## sodium silver thallium bromide (Na2AgTlBr6) in No. 146
GAM results
average volume per atom: 32.5 Å3/atom

## Sn3Si6C in No. 44, under an applied pressure of 4 GPa
HSE03 results
theoretical bandgap energy: 0.00 eV

## Rb4CsH5 in R-3m
GGA-PBEsol results
lowest zone-center optical phonon frequency (negative if imaginary): 29.65 cm-1
one-third of the trace of the high-frequency dielectric tensor: 3.039
static refractive index n(0) averaged over directions: 1.743
optical anisotropy Δn (n_e − n_o): 0.000

## strontium yttrium fluoride (SrY2F8) in No. 12, -1.5% [001] uniaxial strain, lateral dimensions fixed
PET-MAD-S 1.6 (machine-learned potential) results
energy difference ΔE with respect to the unstrained lattice: 1.558 meV atom⁻¹
uniaxial stress (tension positive): -2.571 GPa

## HgCd3Se3Te in No. 156
r²SCAN+rVV10 results
remark: doubtful: the gap is so narrow that the bands may be crossed or inverted
theoretical min. direct gap: 0.085 eV

## CaPd2Al in Pmmn
GGA-PBEsol results
remark: without LO-TO splitting
highest optical phonon frequency at Γ: 334 cm-1

## TiMo2Ni9 intermetallic in No. 69
EAM (force field) results
remark: without LO-TO splitting
highest optical phonon frequency at Γ: 345 cm-1

## Zr4Zn3In intermetallic in No. 123
GGA-PBEsol results
lowest zone-center optical phonon frequency (negative if imaginary): 104.9 cm-1
300 K lattice-scattering resistivity in the basal plane: 26.47 micro-ohm cm
ρ_c (phonon-limited, 300 K): 40.19 micro-ohm cm
electron-phonon coupling parameter: 0.423
electronic MFP λ_e (T = 300 K): 5.694 nm

## B2 RuAl in Pm-3m, -3.6% uniaxial strain along [001]
rev-vdW-DF2 results
density of electronic states g(E) within roughly 0.2 eV on either side of the Fermi level: 0.767 states/eV per atom
mean Fermi speed: 5.686 10⁵ m/s
direction-averaged Drude plasma frequency: 7.886 eV
ω_p (basal plane): 7.814 eV
Drude plasma energy ħω_p along the c axis: 8.028 eV
directionally averaged resistivity–mean free path product: 5.581 10⁻¹⁶ Ω m²

## Al3BN4 in No. 215, +0.5% isotropic strain within the (110) plane
r²SCAN results
energy difference ΔE with respect to the unstrained lattice: 0.780 meV atom⁻¹
mean in-plane stress (negative in compression): 2.696 GPa

## 2H-YCuO2 in P63/mmc, +1% biaxial strain in the (0001) plane
BLYP results
average volume per atom: 16.4 Å3/atom

## Hg2Zn4TeSSe4 in No. 5
r²SCAN results
formation enthalpy: -0.60 eV per atom